DFT results

Co$_{2}$In$_{2}$Si$_{3}$ (cobalt indium silicide) in P-3m1, #164; r2SCAN meta-GGA; volume per atom: 16.1 Å³ per atom
Sr2ZnI6 in P-1; r2SCAN meta-GGA; volume per atom: 45.3 Å³ per atom
YZrAsS$_{5}$ in P2$_{1}$, #4; r2SCAN+rVV10; volume per atom: 20.3 Å³ per atom
Co$_{3}$C$_{2}$ (cobalt carbide) in C2/m, #12; r2SCAN meta-GGA; volume per atom: 9.9 Å³ per atom
Al2MoO6 in Pbcm; r2SCAN meta-GGA; volume per atom: 15.4 Å³ per atom
Li$_{5}$Fe$_{4}$CoAs$_{5}$ (lithium iron cobalt arsenide) in P4/n, #85; r2SCAN meta-GGA; volume per atom: 15.5 Å³ per atom
Mg$_{2}$Cd$_{5}$FeSn$_{4}$O$_{16}$ in P1, #1; r2SCAN+U; volume per atom: 13.1 Å³ per atom
PdHfO$_{4}$ (palladium hafnium oxide) in P2$_{1}$, #4; r2SCAN meta-GGA; volume per atom: 11.1 Å³ per atom